DFT results

r2SCAN on HSE06 geometries run on 4H-SiC [P63mc], B on C's site next to Cl on C's site, 4H polytype, charge +1, spin 1/2, on the hexagonal site of C and the quasi-cubic site of C, about Cs symmetry, nucleus: C with 4 Si at 1.88 to 1.89 Å, 4.36 Å from the atom with the most spin, mean of 2 alike finished: spin density integrated over the atom's Voronoi cell = 0.015 electrons
DD-PBE0 on HSE06 geometries run on monoclinic HfO2 [P21/c], Br on O's site, charge 0, spin 1/2, on the O site with 3 Hf at a mean 2.08 Å, about C1 symmetry, nucleus: Hf with 7 O at 2.04 to 2.28 Å, 3.05 Å from the atom with the most spin finished: spin density integrated over the atom's Voronoi cell = 0.175 electrons